Simulation summary

| compound | case | theory | remark | result |
|---|---|---|---|---|
| CH₂NH on Mo(111) | - | rev-vdW-DF2 | this method missed its lab check | adsorption energy (negative if bound) -2.38 eV; formation energy (against CH4(g), NH3(g) and H2(g)) 0.02 eV |
| Ru(cymene)(chd) adsorbed on Ru(0001) | chd: 1,3-cyclohexadiene, cymene: p-cymene | rev-vdW-DF2 | this method missed its lab check | adsorption energy (negative if bound) -1.84 eV; formation energy (against Ru(s), CH4(g) and H2(g)) 14.04 eV |
| Ni(iPr-amd)2 adsorbed on Al/Ni-terminated NiAl(110) | iPr-amd: N,N'-diisopropylacetamidinate | RPBE//rev-vdW-DF2 | the same calculation in rev-vdW-DF2 missed its lab check | adsorption energy (negative if bound) 1.00 eV; formation energy (against Ni(s), CH4(g), NH3(g) and H2(g)) 19.53 eV |
| adsorbed PH₃ on alpha-cristobalite SiO₂(101), 4.9 single SiOH/nm² | coverage 0.61 × 10¹⁴ cm⁻², molecular state | r2SCAN+rVV10 | this method missed its lab check | adsorption energy (negative if bound) -0.33 eV |
| EtSH adsorbed on bare monoclinic HfO2(-111) | coverage 0.76 × 10¹⁴ cm⁻², molecular state | rev-vdW-DF2//r2SCAN+rVV10 | not checked against measurements; at best metastable, as a reacted form is lower in r2SCAN+rVV10 | adsorption energy (negative if bound) -1.03 eV |
| Ta(NtBu)(NMe2)3 adsorbed on hydroxylated α-Al2O3(0001), with 15.3 bridging OH per nm² | coverage 0.73 × 10¹⁴ cm⁻², molecular state | RPBE-D3//r2SCAN+rVV10 | not checked against measurements | adsorption energy (negative if bound) -1.18 eV |
| CO on the bare p(2×2)-reconstructed Si(100) surface with buckled dimers | coverage 0.85 × 10¹⁴ cm⁻², molecular state | ωB97M-V//r2SCAN+rVV10 | the same calculation in r2SCAN+rVV10 missed its lab check | adsorption energy (negative if bound) -0.74 eV |
| H2O adsorbed on amorphous Si3N4 with 4.3 F and 4.3 NH per nm² | coverage 0.86 per nm², intact | HSE06-D3//r2SCAN+rVV10 | not checked against measurements; one small patch, and a learned potential made the glass; the surface is metastable, as it has a lower form; at best metastable, as a reacted form is lower in r2SCAN+rVV10 | adsorption energy (negative if bound) -0.60 eV |